Computed values

At the r²SCAN+U+rVV10 level, CsK2TiBr6 in P1 shows a calculated bandgap of 1.79 eV.
According to r²SCAN+rVV10, Br6ErK2Na in P21/c, monoclinic (remark: 4f levels left out) has a calculated bandgap of 5.22 eV.
At the r²SCAN+rVV10 level, Rb2SnTe3 in P-1, triclinic shows a calculated bandgap of 1.34 eV.
According to DFT-HSE06, H4La2Po in R-3m, rhombohedral has a calculated bandgap of 2.13 eV.
At the DFT-HSE06 level, Na3RhS6Ti2 in C2/m, monoclinic shows a calculated bandgap of 0.97 eV.
According to r²SCAN+rVV10, Br8Cs3Cu2Tl in P-3m1, trigonal has a calculated bandgap of 0.15 eV.
According to DFT-HSE06, F5Ni3O in Amm2, orthorhombic has a calculated bandgap of 2.60 eV.
At the DFT-HSE06 level, CCoRhY2 in P4/mmm, tetragonal shows a calculated bandgap of 0.00 eV.
At the DFT-HSE06 level, CaCs2O7Ta2 in I4/mmm, tetragonal shows a calculated bandgap of 3.56 eV.
At the DFT-HSE06 level, Ag2F6Pt in R-3, rhombohedral shows a calculated bandgap of 4.20 eV.
According to DFT-r2SCAN, Au2Y2Zn3 in C2/m, monoclinic has a calculated bandgap of 0.00 eV.
According to DFT-r2SCAN, CuLa2Pt4Zn3 in P-4m2, tetragonal has a calculated bandgap of 0.00 eV.
At the DFT-HSE06 level, Ag2Cl6IrTl in R-3, rhombohedral shows a calculated bandgap of 3.18 eV.
At the DFT-HSE06 level, NiFe2Br8 in C2/m shows a calculated bandgap of 2.73 eV.
At the DFT-HSE06 level, N6Np3TaU2 in C2/m, monoclinic shows a calculated bandgap of 0.00 eV.
According to DFT-HSE06, Ba2CaCrO6 in Fm-3m, cubic has a calculated bandgap of 1.65 eV.
According to DFT-r2SCAN, InNi5Sr in R-3m, rhombohedral has a calculated bandgap of 0.00 eV.
At the DFT-HSE06 level, AsGeS in Pnna, orthorhombic shows a calculated bandgap of 2.59 eV.
According to DFT-HSE06, Ho(CO3)(OH) in P212121, orthorhombic (remark: 4f levels left out) has a calculated bandgap of 7.32 eV.
According to DFT-HSE06, C13H13NO3S in P-1, triclinic has a calculated bandgap of 4.77 eV.
At the DFT-HSE06 level, KNa2Pu2O7 in Cmcm shows a calculated bandgap of 2.20 eV.
According to DFT-r2SCAN, Be2Cs3O6Pa in P-3m1, trigonal has a calculated bandgap of 3.27 eV.
At the DFT-HSE06 level, InIrMgZr in F-43m, cubic shows a calculated bandgap of 1.11 eV.
At the DFT-HSE06 level, Mn2O5Sm mullite (remark: 4f levels left out) shows a calculated bandgap of 3.10 eV.